According to HSE06 ΔSCF on r2SCAN+rVV10 geometries, a surface Hf atom (bonded to 7 O and F; 5.5 Å below the adsorbate-free surface's top heavy atom) beside intact adsorbed NMe3 on fluorinated monoclinic HfO2(-111) with a surface F density of 18.3 × 10¹⁴ cm⁻² (surface coverage 0.76 nm⁻²) (remark: its lab check passed, but had no case like this; the surface is metastable, as it has a lower form; its calibration, in a metal, may not carry over; a bond of the surface opens; less sure for a transition metal in a compound) has a BE(Hf 4f7/2) relative to E_vac of the surface prior to adsorption (single-line experimental calibration) of 24.02 eV.